SevenNet-l3i5 (machine-learned potential) predicts that CoAl7 in P2/m has a formation energy of -0.10 eV/atom.
PET-OMat-S (machine-learned potential) predicts that Sc₃SiTe₂ in C2/m, no. 12 has a formation energy of -1.05 eV/atom.
DFT-PBEsol gives YScTe in P4/nmm a formation energy of -0.97 eV/atom.
rVV10 gives the zirconium titanium sulfide Zr₃Ti₂S₁₀ in C2/m, no. 12 a formation energy of -1.58 eV/atom.
DFT-PBEsol gives the indium germanide In₅Ge in Cmmm, no. 65 a formation energy of 0.06 eV/atom.
MACE-MPA-0 (machine-learned potential) gives Sc₄SiGe₃ in Cm, no. 8 a formation energy of -0.83 eV/atom.
DFT-r2SCAN predicts that Mg4CdTe5 in R3m has a formation energy of -0.96 eV/atom.
DFT-r2SCAN gives the magnesium lanthanum rhodium germanide MgLaRhGe₂ in I4̄m2, no. 119 a formation energy of -0.78 eV/atom.
PET-OMat-S (machine-learned potential) gives the zirconium titanium iron arsenide Zr₂Ti₂Fe₂As₃ in Amm2, no. 38 (remark: doubtful: it relaxed to a cell whose proportions differ from the given one's by over 8%) a formation energy of -0.77 eV/atom.
DFT (LDA) gives BiTeO3I in P21/c (remark: doubtful: it includes the strain energy of another functional's geometry) a formation energy of -1.33 eV/atom.
vdW-DF-cx predicts that the hafnium rhodium silicide HfRhSi in Pnma, no. 62 has a formation energy of -1.09 eV/atom.
rev-vdW-DF2 gives TiSn₂S₂Te₃Se in Cm, no. 8 a formation energy of -0.47 eV/atom.